Simulation summary

Compound & Space group & Case & Functional & Remark & Integrated p spin density inside the atomic PAW sphere [electrons] \\
\hline
monoclinic HfO2 & P21/c & In on Hf's site next to Sc on Hf's site, charge -1, spin 1/2, about C1 symmetry, nucleus: O with 1 Hf at 2.10 Å, 1 Sc at 2.10 Å, 1 In at 2.40 Å and 1 O at 2.40 Å, with the most spin & HSE06 & a lower, rearranged state exists & 0.589 \\
GaN & - & Sn$_\text{Ga}$-V$_\text{Ga}$ associate, charge 0, spin 1, about Cs symmetry, nucleus: N with 2 Ga at 1.88 Å and 1 Sn at 1.98 Å, 3.39 Å from the atom with the most spin & HSE06 & - & 0.025 \\
β-Ga2O3 & C2/m & K on Ga's site, charge +1, spin 3/2, on the Ga site with 4 O at a mean 1.84 Å, about C1 symmetry, nucleus: O with 3 Ga at 1.86 to 1.99 Å, 5.31 Å from the atom with the most spin & HSE06 & a lower, rearranged state exists & 0.261 \\
α-Al$_{2}$O$_{3}$ & R-3c & C$_\text{Al}$-La$_\text{Al}$ associate, charge 0, spin 1/2, about C1 symmetry, nucleus: O with 1 C at 1.34 Å, 2 Al at 1.90 to 2.10 Å and 1 La at 2.19 Å, 1.34 Å from the atom with the most spin & HSE06 & - & 0.046 \\